## LaY5Sb4As2 (No. 1)
WC results
remark: doubtful: it includes the strain energy of another functional's geometry
energy of mixing from LaY5Sb6 and LaY5As6 in the C2/m structure: 23.49 meV/atom